| crystal | method | d(Os)_min at the bottom of the step [Å] | QTAIM charge at the foot of the step [e] | absolute Hirshfeld spin moment at the foot of the step [Bohr magnetons] |
|---|---|---|---|---|
| single tungsten adatom at an A-type step, with its square microfacet, on Os(0001) | r2SCAN+rVV10 | 2.46 | 0.70 | 0.00 |